Computed values

* Tl2SnAs2Se6 in P-3: r2SCAN+rVV10 formation enthalpy -0.34 eV/atom
* K2SnI4 in C2/m: r2SCAN formation enthalpy -1.19 eV/atom
* RbAuO2 in Cmcm: r2SCAN density 6.03 g/cm³, energy above the convex hull of competing phases -116 meV per atom, energy of cohesion 3.35 eV/atom [experiment: density = 6.2 g/cm³ (KCuO2 type, X-ray diffraction)]
* Li13(PNO3)(PO4)3 in Pm, gap: G0W0: G₀W₀@r2SCAN theoretical minimum direct G0W0 band gap without excitonic effects 7.36 eV
* MgPdP in F-43m: r2SCAN, for the best-conducting or the mean polarisation energy of the first plasmon for the polarisation of highest conductivity or averaged over polarisations 2.20 eV
* mercury(II) metavanadate (HgV2O6) in C2/m: HSE06 theoretical bandgap energy 3.86 eV
* SbB4As3O16 in I-4: r2SCAN+rVV10 net magnetic moment μ 0.00 μB per atom
* AlSiTe3 in R-3: r2SCAN with independent particles and r2SCAN's gap, where absorption reaches 1 per μm (remark: by direct transitions alone, 0.24 eV above the indirect gap) absorption onset (α = 1 μm⁻¹) 1.83 eV